DFT results

Compound; Symmetry; System; Method; Remark; Result
HfTi4MoSi4; P4/m; -; PBEsol; -; "DOS within ~0.4 eV of EF 0.509 states/eV per atom; ΔH_mix relative to Hf5MoSi4 (P4/m) and Ti5MoSi4 (P4/m) 25.59 meV atom⁻¹"
IrIn3; P4_2/mnm, tetragonal; -; HSE06; -; DOS within ~0.4 eV of EF 0.209 states/eV per atom
LaIr2Al3; P6/mmm, hexagonal; -; PBEsol; -; DOS within ~0.4 eV of EF 0.578 states/eV per atom
AgCuSnTe3; P2_1/m, monoclinic; neutral Cu_Te center (next to 3 Ag, 2 Sn and 1 Te), supercell size: 24 atoms; BEEF-vdW; doubtful: the cells may differ in a second way, such as a distortion that only some of them made, so their differences needn't come from the stated change; DOS within ~0.4 eV of EF 0.445 states/eV per atom
titanium trialuminide; I4/mmm, tetragonal; Cd_Ti center (site 2 of 2), 12.5% Cd-doped; HSE12s; -; DOS within ~0.4 eV of EF 0.270 states/eV per atom
BaSr2Cu; R3m; Na substituting for Sr (site 1 of 2), 1 in 14; r2SCAN+SOC; -; DOS within ~0.4 eV of EF 0.973 states/eV per atom
Pd3S; Cmcm, orthorhombic; Sb_Pd center (10-fold site), 8.33% Sb-doped; HISS; -; DOS within ~0.4 eV of EF 0.311 states/eV per atom
Pt2Cu3Al2; R3m, rhombohedral; neutral V_Al center (next to 6 Al, 3 Cu and 3 Pt), supercell size: 28 atoms; r2SCAN+D3(BJ)-ATM; -; DOS within ~0.4 eV of EF 0.423 states/eV per atom
Sr3IrN3; P6_3/m, hexagonal; O_N center, 1/12 substitution; r2SCAN+D3(BJ); -; DOS within ~0.4 eV of EF 0.534 states/eV per atom
YbCuSb; P6_3/mmc, hexagonal; Ag_Cu center, 1/8 substitution; HSE06; doubtful; DOS within ~0.4 eV of EF 0.059 states/eV per atom
AuAl; P4/nmm, tetragonal; neutral C_i center, supercell size: 32 atoms; N12; -; DOS within ~0.4 eV of EF 0.245 states/eV per atom
TiNb12Al3; Pmmm, orthorhombic; -; optB88-vdW; -; DOS within ~0.4 eV of EF 1.151 states/eV per atom
Sc2Mn3Al; R-3m; -; r2SCAN+rVV10; -; DOS within ~0.4 eV of EF 0.838 states/eV per atom
V6IrNi; Pm-3, cubic; Fe_Ir center, 1/4 substitution; PBEsol; -; DOS within ~0.4 eV of EF 1.000 states/eV per atom
ordered Hf0.25Zr0.5Ti0.25N; P4mm, tetragonal; Mo_Zr center (site 1 of 2), 1/8 substitution; r2SCAN; -; DOS within ~0.4 eV of EF 0.358 states/eV per atom
Ti4Cu3Al; P4mm, tetragonal; -; HSE06; -; DOS within ~0.4 eV of EF 0.338 states/eV per atom
ordered Hg0.5Mg0.5S0.75Te0.25; P4mm, tetragonal; -; HSE06; -; DOS within ~0.4 eV of EF 0.109 states/eV per atom
Ga2AlN2P; P6_3mc, hexagonal; neutral V_Al center, supercell size: 36 atoms; HSE06; -; DOS within ~0.4 eV of EF 0.162 states/eV per atom
SrPd2In; R-3m; neutral Sr interstitial, 32-atom cell; r2SCAN+D3(BJ); -; DOS within ~0.4 eV of EF 0.446 states/eV per atom
hexagonal Pd2Ge; P-62m, hexagonal; -; PBEsol; -; DOS within ~0.4 eV of EF 0.249 states/eV per atom
Ba2Zn3GaSn4; P-4m2; -; PBEsol; -; DOS within ~0.4 eV of EF 0.292 states/eV per atom
Mg2Hf2Ti; I4/mmm, tetragonal; Li_Mg center, 1/10 substitution; r2SCAN; -; DOS within ~0.4 eV of EF 0.755 states/eV per atom
CuAl3; P-3m1, trigonal; Si_Al center (site 3 of 7), 8.33% Si-doped; BEEF-vdW; -; DOS within ~0.4 eV of EF 0.375 states/eV per atom
NbSi7C8; P-4m2, tetragonal; Ge_Si center (site 3 of 3), 1/14 substitution; r2SCAN+SOC; -; DOS within ~0.4 eV of EF 0.262 states/eV per atom